DFT results

When a pair made of nitrogen at the oxygen position and nitrogen at the oxygen position in beta-gallium oxide (ground-state configuration in each charge state) is calculated with hybrid DFT (HSE06) (remark: its two charges lie on unlike sites or axes; not checked against measurements), the trap level E$_{t}$ − E$_{v}$ (2+/0) is 1.88 eV, the pressure coefficient of the (+2/0) transition level relative to the valence band maximum is -11 meV/GPa and the pressure coefficient of E$_{C}$ − ε(+2/0) is 57 meV/GPa.
We ran rev-vdW-DF2 on CH3 adsorbed on bare Ru(0001) (coverage 0.99 per nm², intact) (remark: the same calculation in r2SCAN+rVV10 missed its lab check) and found that its adsorption energy (negative if bound) is -2.48 eV.
We ran rev-vdW-DF2//r2SCAN+rVV10 on bis(dimethylamino)dimethylsilane adsorbed on amorphous Al2O3 with 7.2 OH per nm² (1.11 nm² cell) (remark: not checked against measurements; one patch of a glass that a learned potential made; the slab has a lower form) and found that its adsorption energy for molecular (undissociated) adsorption, negative if favorable is -1.26 eV.
We ran DD-PBE0 on HSE06 geometries on a pair made of fluorine at the oxygen position and an indium-site vacancy in c-indium oxide (charge -1, spin 1/2, on the In site with 6 O at a mean 2.19 Å, about C1 symmetry, nucleus: O with 3 In at 2.17 to 2.28 Å, with the most spin) (remark: this charge is never the stable one) and found that its ¹⁷O isotropic hyperfine coupling constant is -49.9 MHz, its electron–nuclear dipolar coupling constant T for ¹⁷O (A∥ = A$_{iso}$ + 2T) is -131 MHz, its electric quadrupole interaction constant eQV_zz/h of O-17 is -13.4 MHz and its N↑ − N↓ in the atom's Voronoi cell is 0.897 electrons.
When the aqueous conversion of [Ti(C5HF6O2)(OH)3(H2O)] (distorted octahedral, singlet, ligand bound by 2 carbonyl O) to [TiO(C5HF6O2)(OH)(H2O)] (square pyramidal, singlet, ligand bound by 2 carbonyl O) (balanced by liquid water; ligand, in any protonation state: hexafluoroacetylacetonate) is calculated with PBE0-D3(BJ)/SMD//B3LYP-D4 with no outer waters (remark: not checked against measurements), the standard ΔG at 25 °C is 15.4 kJ/mol.
When 1-hexene adsorbed on a-SiO$_{2}$ (4.1 OH/nm²) (lateral cell area: 1.45 nm²) is calculated with transition-state theory on optB88-vdW//r2SCAN+rVV10 (remark: not checked against measurements; one patch of a glass that a learned potential made; the slab has a lower form), the Arrhenius parameter E$_{a}$ of molecular desorption at 250 °C is 0.86 eV, the log10[k$_{des}$,mol (s⁻¹)] at 150 °C is 7.1, the log10[k$_{des}$,mol (s⁻¹)] at 250 °C is 9.0, the log10[k$_{des}$,mol (s⁻¹)] at 350 °C is 10.4 and the log10[k$_{des}$,mol (s⁻¹)] at 450 °C is 11.3.
We ran r2SCAN-D4//PBE0-D3(BJ) on the gas-phase reaction Co(acnac)3 → Co(acnac)2 + acnac (acnac: 4-methylamino-3-penten-2-onato) (remark: not checked against measurements; the functionals disagree widely; a ground state's spin is unsure) and found that its BDE_298 is 226.6 kJ/mol.
When the gas-phase abstraction Rh(acac)3 + OH → Rh(CH3C(O)CHC(CH2)O)(acac)2 + H2O (acac: acetylacetonate) is calculated with ωB97X-D3(BJ), the net atomic charge of Rh in the first product by Hirshfeld partitioning is 0.56 e, the distance between the newly bonded O and H atoms in the second product is 0.96 Å, the O-H Mayer BO (bond formed, product 2) is 1.00 and the Hirshfeld charge on O in the second product is -0.33 e.
We ran PBEsol on rescaled r2SCAN geometries on F trapped at a vacancy of Rh in RhAl (Pm-3m) (F next to 2 Al, including the vacancy's formation, F taken from HF with release of H2, removed Rh referred to the pure element) (remark: not checked against measurements) and found that its energy of solution ΔE$_{sol}$ (ZPE not included) is 2.82 eV and its energy of dissolution (r2SCAN ZPVE included) is 2.74 eV.
We ran LAK with a full core hole on r2SCAN geometries on an O atom (neighbours Ga at 1.80 Å (which has 4 O), Zn at 1.90 Å (4 O), Zn at 2.01 Å (4 O); 1.72 Å from the defect) at an O vacancy (charge +2; the missing O was bonded to 1 In, 1 Ga and 1 Zn; nearest metals Zn at 1.7 Å, In at 2.3 Å, Ga at 2.3 Å, Ga at 3.3 Å and Zn at 3.5 Å) in amorphous InGaZnO$_{4}$ with a low mass density of 4.75 g cm⁻³ (1 eV broadening, energies calibrated against the measured ZnO peak) (remark: not checked against measurements; a learned potential made the glass) and found that its O K-edge XAS peak cross-section (1st of 2 peaks) is 1.41 Mb and its O K-edge absorption cross section at the 2nd of 2 peaks is 0.47 Mb.
When the reaction Hf(NEtMe)4 → Hf(NEtMe)3* + NEtMe* (with further changes of bonds; Hf(NEtMe)4 = tetrakis(ethylmethylamido)hafnium) on OH-covered Cu$_{2}$O(100) (5.6 bridging OH per nm²), a model for native Cu oxide (lateral cell area: 1.43 nm²) is calculated with HSE06-D3(BJ)//r2SCAN+rVV10 (remark: r2SCAN+rVV10 missed its lab check on barriers; a higher saddle may lie on the way; an unconfirmed saddle), the E$_{a}$ from the adsorbed state is 0.57 eV and the energy of the transition state with respect to the separated reactants is -1.04 eV.
We ran DD-r2SCAN on a pair made of nitrogen at the oxygen position and an oxygen-site vacancy in monoclinic zirconia (P2$_{1}$/c) (ground-state configuration in each charge state) (remark: the supercell may bias an open shell's anisotropy; not checked against measurements) and found that its strain derivative of the formation energy in charge state 0 under tensile biaxial strain in the (001) plane is 5 meV/% and its strain derivative of the defect formation energy under uniaxial tension along [100], charge state 0 is -16 meV/%.
We ran hybrid DFT (HSE06) on a silicon-site vacancy in 4H-silicon carbide (h configuration on the Si sublattice, M(q = 0) = 2 μ_B, M(q = -1) = 3 μ_B, with the q = 0 state metastable) (remark: may be a broken-symmetry spin state; such energies were too low in their lab check) and found that its E$_{em}$ for electron capture at q = 0 (vertical, if radiative) is 1.66 eV, its vertical absorption energy for exciting an electron from the defect at charge -1 to the conduction band is 2.14 eV, its E$_{em}$^vert (h⁺ capture, initial q = -1) is 1.00 eV and its vertical photoionisation energy for hole release from charge state 0 is 1.48 eV.
We ran r2SCAN on r2SCAN+rVV10 geometries on an O atom (bonded to C, and to 2 Mo of the surface) of intact adsorbed acetone on Mo(110) with one threefold-site O atom per two top-layer Mo atoms (2×1 periodicity) (areal coverage of 0.89 per square nanometer) and found that its Q$_{Bader}$ of O (ground state) is -1.24 e, its Bader charge on core-ionised O, counting the hole's positive charge is -0.80 e and its adsorbate Bader electron gain in the core-hole state (overstates charge transfer) is 0.81.
We ran DFT (r2SCAN) on a-In-Ga-Zn-O (In:Ga:Zn = 2:1:2) containing an Cl_i defect (at a site where it rests at charge -1 as a chloride ion, with Cl bonded to Zn at 2.45 Å, In at 2.58 Å, Zn at 2.63 Å, In at 2.76 Å, Fermi level at the conduction band minimum, against ½Cl2) (remark: a learned potential made the glass; not checked against measurements; one site in one model) and found that its ΔE$_{f}$ (charge -1) is -0.54 eV.
When the reaction O-H* + Mo(NtBu)2(NMe2)2 → O-Mo(NtBu)2(NMe2)* + HNMe2 (Mo(NtBu)2(NMe2)2 = bis(tert-butylimido)bis(dimethylamido)molybdenum) on amorphous WO$_{3}$ slab with a surface OH density of 4.1 per nm², modeling the native oxide on tungsten (lateral cell area: 1.46 nm²) is calculated with HSE06-D3(BJ)//r2SCAN+rVV10 (remark: not checked against measurements; a structure isn't fully relaxed; one patch of a glass that a learned potential made; other bonds change too; the product isn't quite the equation's), the ΔE$_{rxn}$ (separated reactants → adsorbed products) is -3.24 eV.
When one H2O molecule in hydrogen-free a-SiOC containing 9 at.% carbon (Si$_{42}$C$_{10}$O$_{64}$ cell) is calculated with r2SCAN+rVV10 (remark: not checked against measurements; the glass is a bond-switching model; for the intact gas, which may also react with the glass), the binding energy at the deepest site in the host (free gas as zero, negative if bound, median across 5 cells) is -0.82 eV and the energy of solution from the free gas into the most stable site, zero-point energy included (negative if bound, median of 5 simulation cells) is -0.68 eV.
We ran hybrid DFT (HSE06) on the hydrogen interstitial in rhombohedral lanthanum aluminate (ground-state configuration in each charge state) (remark: rough, as the host's stress is far from linear; not checked against measurements) and found that its change in charged-state formation energy at E$_{F}$ = VBM, q = -1, hydrostatic ΔV/V = -1.5% is 117 meV, its change in charged-state formation energy at E$_{F}$ = VBM, q = -1, hydrostatic ΔV/V = +1.5% is -116 meV and its E$_{form}$(ε = -1%) − E$_{form}$(ε = 0), uniaxial σ ∥ [100], q = -1, E$_{F}$ = E$_{V}$, lowest-energy orientation is -120 meV.
When NaCl-type tin arsenide (single-crystalline, specularity parameter p = 0, average over crystal orientations) is calculated with r2SCAN + spin-orbit coupling + a Boltzmann size-effect model (remark: not checked against measurements; its bulk resistivity comes from a calculation that missed its lab check; the phonons aren't converged), the resistivity of a 5 nm wide square wire at 295 K is 30.2 μΩ-cm, the resistivity of a 10 nm wide square wire at 295 K is 19.6 μΩ-cm, the resistivity of a 20 nm wide square wire at 295 K is 14.4 μΩ-cm and the resistivity of a 50 nm wide square wire at 295 K is 11.4 μΩ-cm.
We ran scalar-relativistic LDA on a pair of neutral S and Zn atoms in vacuum (state: lowest found, energy reference: free atoms) (remark: not checked against measurements) and found that its pair potential V(r) at r = 0.2 Å is 9074.3 eV, its pair potential V(r) at r = 0.25 Å is 5663.0 eV, its pair potential V(r) at r = 0.3 Å is 3669.0 eV, its pair potential V(r) at r = 0.35 Å is 2459.9 eV, its pair potential V(r) at r = 0.4 Å is 1715.6 eV and its pair potential V(r) at r = 0.45 Å is 1243.0 eV.
When water attack on cluster-modeled SiO$_{2}$ (Si(OH)$_{3}$-OSiH$_{3}$) with Si-O bond rupture in aqueous solution (neat H₂O, associative path, 6 added explicit H₂O) is calculated with r2SCAN-D4/SMD//B3LYP-D4 (remark: this method missed its lab check; the change with temperature is unreliable), the per-bond log10 TST rate (rate in s⁻¹) in water alone at T = 80 °C is 1.3 and the per-bond log10 TST rate (rate in s⁻¹) in water alone at T = 160 °C is 1.6.
When a pair made of aluminum on a lattice site and the chromium interstitial in silicon (Si) (charge 0, spin 5/2, about C3v symmetry, nucleus: Si with 4 Si at 2.32 to 2.36 Å, 4.83 Å from the atom with the most spin, mean of 3 alike) is calculated with r2SCAN on HSE06 geometries, the N↑ − N↓ in the atom's Voronoi cell is 0.014 electrons.
We ran r2SCAN+rVV10 on one CH4 molecule in amorphous Si$_{4}$O$_{5}$N$_{2}$ network (bottleneck in one glass cell, saddle-point geometry, ring composition 6 Si + 3 N + 3 O, center-to-nearest-atom distance 1.97 Å in the unperturbed host, shortest contact r(H···O) = 1.89 Å) (remark: a learned potential made the glass) and found that its 7th highest harmonic normal-mode frequency of the gas species with the glass network fixed is 1370 1/cm, its 8th highest harmonic normal-mode frequency of the gas species with the glass network fixed is 1340 1/cm, its 9th highest harmonic normal-mode frequency of the gas species with the glass network fixed is 1330 1/cm, its 10th highest harmonic normal-mode frequency of the gas species with the glass network fixed is 560 1/cm, its 11th highest harmonic normal-mode frequency of the gas species with the glass network fixed is 450 1/cm and its 12th highest harmonic normal-mode frequency of the gas species with the glass network fixed is 440 1/cm.
We ran optB88-vdW//rev-vdW-DF2 on the reaction Ta(cyclo[CCHCHCHCH])* → Ta* + cyclo[CCHCHCHCH]* on Si-terminated TaSi2(10-12) (remark: this method puts whole depositions too far uphill) and found that its Δ$_{r}$E for separately adsorbed species is 1.98 eV.